{"compound": "Cu4Fe2O5", "space_group": "Pc", "method": "r²SCAN+U, by a search for non-collinear orders", "net moment with spins free to turn [μB per formula unit]": 0.00}